Computed values

r2SCAN ΔSCF on r2SCAN+rVV10 geometries run on bare RuAl(110) surface, surface Ru atom (bonded to 6 Al and 4 Ru, and to Ta and Cl of the adsorbate; 0.1 Å above the adsorbate-free surface's top heavy atom; one of 2 alike) beside reacted TaCl5 (split into Cl4Ta (on Al and Ru) and Cl (on Al and Ru)), coverage 1.00 per nm² (remark: its lab check passed, but had no case like this; other products may be lower) finished: ΔBE(Ru 3d5/2) vs. the substrate peak = 0.54 eV, initial-state component of the Ru 3d5/2 binding energy shift with respect to the substrate line = 0.51 eV, relaxation contribution to the Ru 3d5/2 chemical shift with respect to the substrate peak = 0.03 eV